{"formula": "TlIn4O5(OH)Cl4", "sg": "Cmc21, orthorhombic", "case": "(010) surface plane", "xc": "r2SCAN+rVV10", "E_vac − E_VBM (semilocal DFT) [eV]": 7.70, "semilocal EA [eV]": 6.27}
{"formula": "aluminum telluride (AlTe3)", "sg": "Ibam, orthorhombic", "xc": "r2SCAN+D4", "volume [Å³/atom]": 43.8}